Simulation summary

- wurtzite aluminium nitride, Sc–Zr complex (ScAl–ZrAl), charge -1, spin 1, about Cs symmetry, nucleus: N with 2 Al at 1.80 Å, 1 Zr at 2.09 Å and 1 Sc at 2.12 Å, 2.09 Å from the atom with the most spin: r2SCAN on HSE06 geometries (remark: in a test radical the isotropic part was over 25% off the all-electron value) isotropic part of the nitrogen-14 hyperfine tensor -0.59 MHz, dipolar hyperfine coupling T of ¹⁴N (A∥ = A_iso + 2T) -0.84 MHz